Simulation summary

When molybdenum disilicide on an aluminum nitride (000$\bar{1}$) substrate is calculated with r²SCAN with HSE06 band edges (remark: this method failed its lab check), the φ$_{Bn}$ is 2.17 eV and the φ$_{Bp}$ is 3.43 eV. We ran r²SCAN with HSE06 band edges on PdSn$_3$ on an indium phosphide (100) substrate (remark: this method failed its lab check) and found that its φ$_{Bn}$ is 0.43 eV and its φ$_{Bp}$ is 0.91 eV. When amorphous Si1O0.8N0.8 on GaN is calculated with r²SCAN with hybrid band edges (remark: a learned potential made the glass; this method failed a lab check: barrier for electrons), the electron barrier height is 3.213 eV. We ran r²SCAN+rVV10 with HSE06 band edges on the aluminum(001)/lanthanum oxychloride (001) interface and found that its φ$_{Bn}$ is 1.80 eV. When Fm-3m LaSb(100) on P63mc CdS(10-10) is calculated with r²SCAN+rVV10 with HSE06 band edges (remark: this method failed a lab check: a barrier's change between two metals on one substrate), the φ$_{Bn}$ is 0.24 eV and the φ$_{Bp}$ is 1.95 eV. We ran r²SCAN+rVV10 with HSE06 band edges on a film of Pbcn dimolybdenum carbide (010) on I4/mmm Ba$_2$ZrO$_4$(110) (remark: this method failed a lab check: a barrier's change between two metals on one substrate) and found that its φ$_{Bn}$ is 1.07 eV and its φ$_{Bp}$ is 3.54 eV. We ran r²SCAN+rVV10 with HSE06 band edges on P4/nmm ZrSiSe(001) on C2221 Y3TaO7(010) (remark: this method failed a lab check: a barrier's change between two metals on one substrate) and found that its φ$_{Bn}$ is 2.36 eV and its φ$_{Bp}$ is 2.71 eV. We ran r²SCAN with HSE06 band edges on PdCoO2 on AlN(000-1) (remark: this method failed its lab check) and found that its φ$_{Bn}$ is 5.30 eV and its φ$_{Bp}$ is 0.31 eV. We ran r²SCAN with HSE06 band edges on purple plague on a 6H-SiC(000$\bar{1}$) substrate (remark: this method failed its lab check) and found that its φ$_{Bn}$ is 2.00 eV and its φ$_{Bp}$ is 0.91 eV. When a film of P6$_3$/mmc titanium(10$\bar{1}$1) on C2/c beryllium diphosphide (110) is calculated with r²SCAN+rVV10 with HSE06 band edges (remark: this method failed a lab check: a barrier's change between two metals on one substrate), the φ$_{Bn}$ is 0.54 eV and the φ$_{Bp}$ is 1.01 eV. When AuGa on Si(001) is calculated with r²SCAN with HSE06 band edges (remark: this method failed its lab check), the φ$_{Bn}$ is 0.68 eV and the φ$_{Bp}$ is 0.44 eV. We ran r²SCAN with HSE06 band edges on WSi2 on AlN(000-1) (remark: this method failed its lab check) and found that its φ$_{Bn}$ is 1.82 eV and its φ$_{Bp}$ is 3.79 eV. When I4/mcm TiSb2(101) on Pnma YF3(010) is calculated with r²SCAN+rVV10 with HSE06 band edges (remark: this method failed a lab check: a barrier's change between two metals on one substrate), the φ$_{Bn}$ is 3.34 eV and the φ$_{Bp}$ is 6.97 eV. When dinickel boride on a gallium nitride (10$\bar{1}$0) substrate is calculated with r²SCAN with HSE06 band edges (remark: this method failed its lab check), the φ$_{Bn}$ is 0.92 eV and the φ$_{Bp}$ is 2.24 eV. We ran HSE06 on N_Si substitutional impurity at the WSi$_2$(110)∥Si(001) interface (1.12 × 10¹⁴ atoms per square centimeter) (remark: another sort of site lies lower; an idealized interface; the same calculation in r2SCAN failed its lab check) and found that its Schottky barrier height for electrons is 0.97 eV and its SBH for holes is 0.18 eV. We ran r²SCAN with HSE06 band edges on lanthanum monotelluride on a SiGe(100) substrate (remark: this method failed its lab check) and found that its φ$_{Bn}$ is 0.60 eV and its φ$_{Bp}$ is 0.44 eV. We ran r²SCAN+rVV10 with HSE06 band edges on a film of P6$_3$/mmc titanium(10$\bar{1}$1) on Fdd2 platinum tetrafluoride (010) (remark: this method failed a lab check: a barrier's change between two metals on one substrate) and found that its φ$_{Bn}$ is 1.14 eV and its φ$_{Bp}$ is 2.16 eV. We ran r²SCAN with HSE06 band edges on trichromium silicide on a gallium phosphide (100) substrate (remark: this method failed a lab check: a barrier's change between two contacts on one III–V crystal; this method failed a lab check: a barrier's change between two nitrides or other such compounds on Si or Ge) and found that its φ$_{Bn}$ is 1.17 eV and its φ$_{Bp}$ is 1.06 eV. We ran r²SCAN with HSE06 band edges on molybdenum on an O-terminated diamond(111) substrate (remark: this method failed its lab check) and found that its φ$_{Bn}$ is 2.88 eV and its φ$_{Bp}$ is 2.42 eV. We ran r²SCAN+rVV10 with HSE06 band edges on Immm Nb3B4(101) on R-3 MgTiO3(10-14) (remark: this method failed a lab check: a barrier's change between two metals on one substrate) and found that its φ$_{Bn}$ is 0.67 eV and its φ$_{Bp}$ is 4.60 eV. When the gold(001)/lithium aluminate (100) interface is calculated with r²SCAN+rVV10 with HSE06 band edges, the φ$_{Bn}$ is 3.19 eV. We ran r²SCAN with HSE06 band edges on platinum silicide on a gallium antimonide (100) substrate (remark: this method failed a lab check: a barrier's change between two contacts on one III–V crystal; this method failed a lab check: a barrier's change between two nitrides or other such compounds on Si or Ge) and found that its φ$_{Bn}$ is 0.35 eV and its φ$_{Bp}$ is 0.19 eV. We ran r²SCAN+rVV10 with HSE06 band edges on a film of I4/m Nb$_4$N$_5$(001) on F$\bar{4}$3m indium antimonide (110) (remark: this method failed a lab check: a barrier's change between two metals on one substrate) and found that its φ$_{Bn}$ is -0.27 eV and its φ$_{Bp}$ is 0.35 eV. We ran r²SCAN+rVV10 with HSE06 band edges on a film of P6/mmm NbAu$_2$(10$\bar{1}$0) on Pnma germanium selenide (100) (remark: this method failed a lab check: a barrier's change between two metals on one substrate) and found that its φ$_{Bn}$ is 0.39 eV and its φ$_{Bp}$ is 0.94 eV.